DFT results

r²SCAN run on monoclinic KSi₂P₃ (space group C2/c, no. 15), temperature: 300 finished: phonon thermal conductivity κph in the direction where it is highest, from the Boltzmann equation with r2SCAN at 300 K = 3.63 W m-1 K-1, isotopically pure average lattice thermal conductivity at 300 K (r2SCAN, BTE) = 2.70 W m-1 K-1, τ_4ph⁻¹/τ_tot⁻¹ for heat-carrying modes (r2SCAN-BTE, T = 300 K) = 12.1 %, phonon mean free path at 50% cumulative lattice thermal conductivity at 300 K (BTE, r2SCAN) = 19.1 nm, lattice thermal conductivity along the a axis at 300 K from the Boltzmann transport equation with r2SCAN = 3.63 W m-1 K-1, r2SCAN lattice thermal conductivity κL in the b direction at 300 K from the phonon Boltzmann equation = 3.54 W m-1 K-1
r2SCAN+rVV10 run on rhombohedral NaDyS₂ (space group R3̄m, no. 166) (remark: 4f moments left out) finished: net magnetic moment μ = 0.00 μB per atom
HSE run on Cs2Cd3Te4 (space group Pnma) finished: calculated energy gap = 2.48 eV; vs experimental value: Cs2Cd3Te4 (Ibam): band gap = 2.45 eV (direct)
r²SCAN run on CdZn3Mn4S8 (space group Cmm2) finished: G-modulus = 23 GPa, Young's modulus = 62 GPa
r²SCAN run on Na3Li3As2 (space group P-3m1) finished: E_form = -0.68 eV per atom
HSE run on hexagonal ScTa₃O₆ (space group P6₃22, no. 182) (remark: with spin-orbit coupling) finished: energy relative to competing phases = 35 meV per atom
r²SCAN run on tetragonal Ca₃Pr₃Th₂Zn₄ (space group P4/mmm, no. 123) finished: calculated density = 5.88 g/cm³, electronic density of states at the Fermi level N(EF) = 0.783 per eV per atom
r2SCAN+rVV10 run on Ca2PbGeTe4 (space group Cmmm) finished: G-modulus = 28 GPa, Young's modulus = 71 GPa